| compound | space group | theory | result |
|---|---|---|---|
| Zr4O | Pm-3m | DFT (r2SCAN) | intraband plasma frequency 4.77 eV; root-mean-square Fermi velocity 5.01 ×10⁵ m/s; product of electrical resistivity ρ and carrier mean free path λ 11.1 ×10⁻¹⁶ Ω m² |
| Zn2CuPt2Ti2Mg | P-4m2 | DFT (r2SCAN) | intraband plasma frequency 2.71 eV; root-mean-square Fermi velocity 2.76 ×10⁵ m/s; product of electrical resistivity ρ and carrier mean free path λ 19.6 ×10⁻¹⁶ Ω m²; lowest free-carrier plasma energy 2.66 eV; Drude plasma energy (maximum over directions) 2.80 eV; ρλ product along the best axis 19.6 ×10⁻¹⁶ Ω m² |
| GaAu4Sr | Cmcm | DFT (r2SCAN) | intraband plasma frequency 4.93 eV; root-mean-square Fermi velocity 8.00 ×10⁵ m/s; product of electrical resistivity ρ and carrier mean free path λ 17.0 ×10⁻¹⁶ Ω m²; lowest free-carrier plasma energy 4.02 eV; Drude plasma energy (maximum over directions) 5.64 eV; ρλ product along the best axis 13.6 ×10⁻¹⁶ Ω m² |
| PdSrGe3 | I4mm | DFT (r2SCAN) | intraband plasma frequency 5.07 eV; root-mean-square Fermi velocity 7.90 ×10⁵ m/s; product of electrical resistivity ρ and carrier mean free path λ 16.1 ×10⁻¹⁶ Ω m²; lowest free-carrier plasma energy 4.16 eV; Drude plasma energy (maximum over directions) 5.47 eV; ρλ product along the best axis 14.5 ×10⁻¹⁶ Ω m² |
| SnPd2Ba2 | Fdd2 | DFT (r2SCAN) | intraband plasma frequency 0.66 eV; root-mean-square Fermi velocity 2.89 ×10⁵ m/s; product of electrical resistivity ρ and carrier mean free path λ 369 ×10⁻¹⁶ Ω m²; lowest free-carrier plasma energy 0.53 eV; Drude plasma energy (maximum over directions) 0.84 eV; ρλ product along the best axis 263 ×10⁻¹⁶ Ω m² |
| Co3Zr2 | Fdd2 | DFT (r2SCAN) | intraband plasma frequency 1.30 eV; root-mean-square Fermi velocity 1.09 ×10⁵ m/s; product of electrical resistivity ρ and carrier mean free path λ 33.9 ×10⁻¹⁶ Ω m²; lowest free-carrier plasma energy 1.16 eV; Drude plasma energy (maximum over directions) 1.42 eV; ρλ product along the best axis 29.6 ×10⁻¹⁶ Ω m² |
| Cu4Y3Ge4 | Immm | DFT (r2SCAN) | intraband plasma frequency 3.17 eV; root-mean-square Fermi velocity 5.96 ×10⁵ m/s; product of electrical resistivity ρ and carrier mean free path λ 30.9 ×10⁻¹⁶ Ω m²; lowest free-carrier plasma energy 2.52 eV; Drude plasma energy (maximum over directions) 3.91 eV; ρλ product along the best axis 22.0 ×10⁻¹⁶ Ω m² |
| AuPtTi6 | Pm-3 | DFT (r2SCAN) | intraband plasma frequency 2.24 eV; root-mean-square Fermi velocity 2.05 ×10⁵ m/s; product of electrical resistivity ρ and carrier mean free path λ 21.8 ×10⁻¹⁶ Ω m² |
| Ni2CoFe | Cmmm | DFT (r2SCAN) | intraband plasma frequency 6.98 eV; root-mean-square Fermi velocity 5.46 ×10⁵ m/s; product of electrical resistivity ρ and carrier mean free path λ 7.81 ×10⁻¹⁶ Ω m²; lowest free-carrier plasma energy 6.73 eV; Drude plasma energy (maximum over directions) 7.36 eV; ρλ product along the best axis 6.66 ×10⁻¹⁶ Ω m² |
| InNb3Ti | C2/m | DFT (r2SCAN) | intraband plasma frequency 2.92 eV; root-mean-square Fermi velocity 2.74 ×10⁵ m/s; product of electrical resistivity ρ and carrier mean free path λ 17.2 ×10⁻¹⁶ Ω m²; lowest free-carrier plasma energy 2.66 eV; Drude plasma energy (maximum over directions) 3.33 eV; ρλ product along the best axis 13.3 ×10⁻¹⁶ Ω m² |
| Y4TeS2 | R-3m | r2SCAN+rVV10 | intraband plasma frequency 1.65 eV; root-mean-square Fermi velocity 2.83 ×10⁵ m/s; product of electrical resistivity ρ and carrier mean free path λ 55.9 ×10⁻¹⁶ Ω m²; lowest free-carrier plasma energy 1.01 eV; Drude plasma energy (maximum over directions) 1.89 eV; ρλ product along the best axis 42.6 ×10⁻¹⁶ Ω m² |
| Sc4PTe2Se | P2/m | DFT (r2SCAN) | intraband plasma frequency 2.96 eV; root-mean-square Fermi velocity 3.95 ×10⁵ m/s; product of electrical resistivity ρ and carrier mean free path λ 23.5 ×10⁻¹⁶ Ω m²; lowest free-carrier plasma energy 2.01 eV; Drude plasma energy (maximum over directions) 3.34 eV; ρλ product along the best axis 18.5 ×10⁻¹⁶ Ω m² |